We ran optB88-vdW//rev-vdW-DF2 on the surface reaction AlH(CH3)2* → AlH(CH3)* + CH3* on NiAl(110) (Al/Ni termination) precovered with 1.2 iPr-dad/nm² (1.64 nm² cell, iPr-dad: 1,4-diisopropyl-1,4-diazabutadiene) (remark: the same calculation in rev-vdW-DF2 missed its lab check on clean surfaces' barriers; the clean surface's cell may differ in width) and found that its energy of the transition state less that on the clean surface, both relative to the gas is 0.03 eV. We ran PBEsol on HSE06 geometries on the H_i-Sc_Hf complex in monoclinic hafnium(IV) oxide (charge -1, spin 1/2, about C1 symmetry, nucleus: Hf with 7 O at 2.08 to 2.24 Å, 3.34 Å from the atom with the most spin) (remark: this charge is never the stable one) and found that its net spin on the atom (in its Voronoi cell) is 0.108 electrons. When an Y_Al center in aluminium nitride (charge +1, spin 1/2, about Cs symmetry, nucleus: Al with 4 N at 1.85 to 1.96 Å, 1.96 Å from the atom with the most spin) is calculated with DD-PBE0 on HSE06 geometries, the quadrupole coupling eQVzz/h of ²⁷Al is 11.4 MHz and the net spin on the atom (in its Voronoi cell) is -0.002 electrons. When the Sr_Hf-La_Zr complex in ordered Hf0.5Zr0.5O2 (space group #7) (polar orthorhombic phase, Hf and Zr in alternate (001) planes, charge 0, spin 1/2, about C1 symmetry, nucleus: O with 2 Zr at 2.06 to 2.13 Å and 1 Hf at 2.15 Å, 2.75 Å from the atom with the most spin) is calculated with DD-PBE0 on HSE06 geometries (remark: the defect's images may have set the spin's place), the isotropic ¹⁷O hyperfine coupling a is -3.68 MHz, the axial ¹⁷O hyperfine coupling b (A∥ = a + 2b) is -4.59 MHz, the quadrupole coupling eQVzz/h of ¹⁷O is 1.17 MHz and the net spin on the atom (in its Voronoi cell) is 0.025 electrons. When an ordered monolayer of the phosphonic acid C6H2F5O3P (R-PO(OH)2 → RPO3H* + ½ H2, R = pentafluorophenyl) on pristine Ir(111) is calculated with rev-vdW-DF2 (remark: this kind of calculation missed its lab check), the packing density with the lowest energy per molecule (out of 2.62, 3.14 and 3.93) is 3.93 molecules/nm². When the Mg_Ga-Ca_Ga complex in gallium mononitride (lowest-energy configuration for each charge state) is calculated with HSE06 (remark: not checked against measurements), the relaxation volume (charge 0) is 14.3 Å³, the slope of the formation energy with tensile biaxial strain in the (001) plane (charge 0) is -336 meV/%, the slope of the formation energy with tensile strain under uniaxial stress along [100] (charge 0, minimum over orientations) is -117 meV/% and the slope of the formation energy with tensile strain under uniaxial stress along [100] (charge 0, maximum over orientations) is -111 meV/%. We ran PBEsol on polar o-HfO2 with 6.25% of the cations replaced by Er and 1.56% of the O sites left vacant as compensation ((001)-oriented film at -2% epitaxial strain, biaxial, one Hf30Er2O63 special quasirandom structure, uniform switching in which polar layers become spacers and vice versa) (remark: not checked against measurements) and found that its switching barrier is 64.2 meV per formula unit, its energy of the reversed state relative to the start, with the dopants left in place is 21.4 meV per formula unit and its spontaneous polarization (half the charge switched along c) is 55.1 μC/cm². We ran ωB97M-V//ωB97X-D3(BJ) on the product complex of the gas-phase abstraction Rh(Me-amd)(CO)2 + F → Rh(CH3NC(CH3)NCH2)(CO)2 + HF (doublet; Me-amd: N,N'-dimethylacetamidinate) (remark: not checked against measurements) and found that its enthalpy at 298 K relative to the separated reactants is -252.6 kJ/mol. We ran DD-RSH-CAM on a Re_Al center in magnesium aluminium oxide spinel (space group #227) and found that its emission width at 300 K (hole capture at charge 0) is 0.78 eV. When the reaction SiH2Cl2 → SiH2Cl* + Cl* (dissociative adsorption) on bare anatase TiO2(101) (1.16 nm² cell) is calculated with RPBE//r²SCAN+rVV10 (remark: not checked against measurements), the adsorption energy before reaction (negative if bound) is 0.29 eV and the reaction energy (from the separated reactants to the product, at the best site found) is -0.08 eV. When the aqueous conversion of [Co(C3H4N2)3(H2O)3]²⁺ (octahedral, quartet, ligand bound by 3 ring N, protonated at ring N ×3) to [Co(C3H4N2)3(H2O)2]²⁺ (trigonal bipyramidal, quartet, ligand bound by 3 ring N, protonated at ring N ×3) (balanced by liquid water; ligand, in any protonation state: imidazole) is calculated with PBE0-D3(BJ)/SMD//B3LYP-D4 with no outer waters (remark: not checked against measurements), the standard Gibbs energy change at 25 °C is -2.7 kJ/mol. When In in place of one Si atom 4.5 Å below the Mo/Si-terminated tetragonal MoSi2(110) surface is calculated with RPBE on rescaled rev-vdW-DF2 geometries (remark: the same calculation in rev-vdW-DF2 missed its lab check on pure metals), the substitution energy (In taken from gaseous InH3 minus 3/2 H2, Si returned to solid Si) is 0.77 eV. We ran harmonic transition-state theory on rev-vdW-DF2 on the reaction cyclo[C(CH3)(Si)CHCHCHCH]* → (MeCp)* + Si* on Si-terminated ZrSi2(021) (axes c < a < b) (remark: this method missed its lab check on barriers) and found that its log10 of the forward rate constant in s⁻¹ (200 °C) is 9.9, its log10 of the forward rate constant in s⁻¹ (300 °C) is 10.3, its log10 of the forward rate constant in s⁻¹ (400 °C) is 10.6 and its log10 of the backward rate constant in s⁻¹ (300 °C, per site at unit coverages) is 7.8. When the Vac_O-C_O complex in α-aluminum(III) oxide (total magnetic moment 1 μB for q = -1 and 0 μB for q = -2, metastable configuration at q = -2) is calculated with HSE06 + one-dimensional multiphonon theory (remark: such values missed their lab check badly, and real capture can be far faster), the direct multiphonon capture cross-section at 300 K (electron capture at charge -1) is 7e-19 cm², the direct multiphonon capture cross-section at 150 K (electron capture at charge -1) is 9.3e-20 cm², the direct multiphonon capture cross-section at 450 K (electron capture at charge -1) is 2.8e-18 cm², the direct multiphonon capture coefficient at 300 K (electron capture at charge -1) is 1.3e-11 cm³/s and the activation energy of the capture cross-section near 300 K (electron capture at charge -1) is 0.08 eV. When an O atom (neighbours Ga at 1.94 Å (which has 5 O), Ga at 2.07 Å (5 O), In at 2.08 Å (5 O), In at 2.36 Å (6 O)) in amorphous In-Ga-O with In:Ga = 2:1 (no defects, quench #4, broadening = 1 eV, energy calibrated to expt. ZnO peak) is calculated with r²SCAN with a full core hole (remark: such values missed their lab check; a learned potential made the glass), the onset of the O K-edge absorption (where the cross-section reaches 0.25 Mb) is 531.94 eV, the centroid of the O K-edge absorption (over 528 to 548 eV) is 538.65 eV, the peak energy of the O K-edge absorption (1st of 3 peaks) is 534.5 eV, the peak energy of the O K-edge absorption (2nd of 3 peaks) is 537.7 eV and the peak energy of the O K-edge absorption (3rd of 3 peaks) is 540.8 eV. When the reaction Al* + 3 F* + HCOOH(g) → Al vacancy + AlF2(HCOO)(g) + HF(g) at a top Al atom (originally bonded to 5 F) on (11-20)-oriented α-AlF3 (periodic surface cell, 1.39 nm² in area) is calculated with r²SCAN+rVV10 (remark: this method missed its lab check on which materials etch), the overall reaction energy per atom removed is 3.92 eV.